Compound & Space group & Theory & Remark & Result \\
\hline
ordered Cd0.2Hg0.4Zn0.4S & R3m, rhombohedral & Stillinger-Weber (force field) & - & shear modulus (VRH average) 31.43 GPa; VRH-averaged elastic modulus E 83.46 GPa; stiffness matrix element C11 128.1 GPa; stiffness matrix element C12 59.32 GPa; stiffness matrix element C13 55.89 GPa; stiffness matrix element C33 129.0 GPa \\
Fe8B3C & P422, tetragonal & r2SCAN meta-GGA & doubtful & shear modulus (VRH average) 131.6 GPa; VRH-averaged elastic modulus E 334.6 GPa; stiffness matrix element C11 442.9 GPa; stiffness matrix element C12 148.7 GPa; stiffness matrix element C13 163.0 GPa; stiffness matrix element C33 363.9 GPa \\
Cd2P2O7 (cadmium diphosphate) & C2/m, monoclinic & MACE-MPA-0 (machine-learned potential) & - & shear modulus (VRH average) 37.49 GPa; VRH-averaged elastic modulus E 99.64 GPa; isotropic Poisson ratio (VRH) 0.329; aggregate compressional wave velocity V_P 5.646 km s⁻¹; polycrystalline transverse sound velocity 2.850 km s⁻¹; elastic-constant Debye temperature T_D 404.1 K \\
Zn2PBr & I-42d, tetragonal & PET-OMat-S (machine-learned potential) & - & shear modulus (VRH average) 15.73 GPa; VRH-averaged elastic modulus E 41.49 GPa; stiffness matrix element C11 51.82 GPa; stiffness matrix element C12 28.55 GPa; stiffness matrix element C13 29.97 GPa; stiffness matrix element C33 65.43 GPa \\
Cs2MoBr5 & P4/mmm & HISS & not the ground state & shear modulus (VRH average) 6.48 GPa; VRH-averaged elastic modulus E 16.21 GPa; stiffness matrix element C11 17.02 GPa; stiffness matrix element C12 2.02 GPa; stiffness matrix element C13 4.97 GPa; stiffness matrix element C33 54.63 GPa \\
Nb3Ru4Cu & I4/mmm, tetragonal & SevenNet-l3i5 (machine-learned potential) & - & shear modulus (VRH average) 44.94 GPa; VRH-averaged elastic modulus E 126.6 GPa; stiffness matrix element C11 333.7 GPa; stiffness matrix element C12 163.6 GPa; stiffness matrix element C13 216.7 GPa; stiffness matrix element C33 238.6 GPa \\
ordered K0.5Rb0.5HF2 & I422, tetragonal & DFT (PBEsol) & - & shear modulus (VRH average) 12.01 GPa; VRH-averaged elastic modulus E 31.24 GPa; stiffness matrix element C11 42.82 GPa; stiffness matrix element C12 24.43 GPa; stiffness matrix element C13 14.26 GPa \\
Ba2La2O2Se3 & C2/m, monoclinic & DFT (PBEsol) & - & shear modulus (VRH average) 22.54 GPa; VRH-averaged elastic modulus E 57.96 GPa; max. Γ phonon freq. (computed cell) 518.7 cm^-1; isotropic Poisson ratio (VRH) 0.285; aggregate compressional wave velocity V_P 3.644 km s⁻¹; polycrystalline transverse sound velocity 1.996 km s⁻¹ \\